Calculated properties

At the DFT-PBE level, the (010) face of In<sub>5</sub>GaAs<sub>6</sub> (indium gallium arsenide) (Cm) (slab thickness = 6.5 Å) shows an average distance from each atom to its closest neighbor of 2.607 angstrom, a slab thickness between the outermost nuclei of 4.920 angstrom and a minimum interatomic distance of 2.529 angstrom.
At the DFT-PBEsol level, the (100) face of NbGa<sub>3</sub> intermetallic (I4/mmm) (slab thickness = 9.4 Å) shows a DOS near E<sub>F</sub> (about ±0.2 eV) of 0.470 states/eV per atom.
Experiment gives bulk ZrSiO4 (phase not stated) a band gap of 6.5 eV (approximate). At the HSE06@PBE level, the (110) surface of ZrSiO4 (F-43m) (11.7 Å film) shows a theoretical band gap of 2.89 eV.
At the DFT-PBEsol level, the (11-20) surface of Al2NP (R3m) (3.4 Å film) shows an ionisation energy of 5.92 eV.